DFT results

We ran r2SCAN on monoclinic Mg2HfZr3N6 (C2/m, #12) and found that its formation enthalpy is -1.72 eV/atom.